Cd₇S₂Se₃Te₂ [R3m] was studied in DFT-r2SCAN, where its calculated minimum vertical band gap equals 0.384 eV.
BiScKCsTe₄ [P2/m] was studied in DFT-HSE06, where its calculated minimum vertical band gap equals 2.084 eV.
Within DFT-HSE06, ordered AgGaTe₀.₅S₁.₅ [C2] is found to have a calculated minimum vertical band gap of 1.914 eV.
CdPbSTe [R3m] was studied in GW (G0W0@r2SCAN), where its calculated minimum vertical band gap equals 2.007 eV.